At the GGA-PBEsol level, a freestanding sheet of InSbSeTe2 (remark: doubtful: the gap is so narrow that the bands may be crossed or inverted) shows a theoretical band-gap energy of 0.10 eV.
At the GGA-PBEsol level, half-Heusler MgAuSn (under uniaxial strain of +1.2% in the [110] direction) shows a density of states within about 0.2 eV of the Fermi energy of 0.344 states/eV per atom, a ⟨v_F⟩ of 9.873 10⁵ m/s, a strain energy per atom of 0.953 meV/atom and a stress along the uniaxial loading direction (positive for tension) of 1.107 GPa.
At the DFT-LDA level, K2Li2AsBr (R3m) (pressurized to 1 GPa) shows a theoretical E_g^dir of 0.254 eV.
At the GGA-PBEsol level, a freestanding sheet of W3S5Te (remark: doubtful) shows an ionization energy of 5.15 eV.
According to GGA-PBE, GaAl2As3 (gallium aluminum arsenide) (I-4m2) ((001) plane strained biaxially by -2%) (remark: doubtful) has an ε_s of 12.9.
At the GGA-PBE level, ordered Al0.5Ga0.5 (P4/mmm) (pressurized to 4 GPa) shows a V/N of 16.6 Å³ per atom.
At the GGA-PBEsol level, intermetallic Ca2Pb3Sn3 (P-4m2) ((001) plane strained biaxially by +0.75%) (remark: doubtful) shows a density of states within about 0.2 eV of the Fermi energy of 0.428 states/eV per atom.
At the PET-OMAD-S (machine-learned potential) level, LuRuB (lutetium ruthenium boride) (P-62m) ((0001) plane strained biaxially by +1%) shows a strain energy per atom of 2.162 meV/atom and an average in-plane stress (σ_xx + σ_yy)/2 (tensile > 0) of 2.580 GPa.